compound & case & functional & remark & result \\
\hline
freestanding (011)-oriented Hf$_{0.5}$Zr$_{0.5}$O$_2$ thin film 8 cation layers thick, cut from the ferroelectric orthorhombic Pca2_1 phase & polar axis c, Hf and Zr in alternate planes, at -3% biaxial strain, bare, faces named by its polarization as cut & r2SCAN+rVV10 & not checked against measurements; the film left that phase as it relaxed, and what it became depends on the search & avg. O bond length (O CN = 3, positive polar face) 2.12 Å; average Bader charge of O_3c on the P+ surface -1.31 e \\
freestanding (111)-oriented film of cubic HfO$_2$ (P-43m, 8 cation layers thick) & both faces clean, not allowed to lower its symmetry & r2SCAN+rVV10 & not checked against measurements; keeps its phase only while its symmetry is held & average metal–oxygen bond distance for O bonded to 3 cations on the side with the lower vacuum level 2.21 Å; mean Bader partial charge of O with cation coordination number 3 at the lower-vacuum-level termination -1.35 e; average metal–oxygen bond distance for O bonded to 4 cations on the side with the lower vacuum level 2.18 Å; mean Bader partial charge of O with cation coordination number 4 at the lower-vacuum-level termination -1.34 e \\
antipolar o-ZrO$_2$ (211) film (Pbca, freestanding, 5 cation layers thick) & indexing cell 10.1 Å × 5.3 Å × 5.1 Å, H$_2$O uptake of 4 per 91 Å² per side & r2SCAN+rVV10 & not checked against measurements & average metal–oxygen bond distance for surface O bonded to 3 cations 2.16 Å; mean Bader charge q$_B$ of μ_3-O at the surface -1.32 e; average metal–oxygen bond distance for surface O bonded to 4 cations 2.19 Å; mean Bader charge q$_B$ of μ_4-O at the surface -1.34 e; mean cation–OH bond distance for 1-fold coordinated OH at the surface 2.09 Å; average net charge from Bader analysis of surface OH coordinated to 1 metal center -0.68 e \\